Simulation summary

PET-OMat-S+D3(BJ) (machine-learned potential) predicts that Hf$_{2}$SrBaO$_{6}$ in P4/mmm (biaxial ε$_{∥}$ = +1%, (001) plane) has an energy relative to the unstrained cell of 3.336 meV/atom and a mean in-plane stress, positive in tension of 3.634 GPa.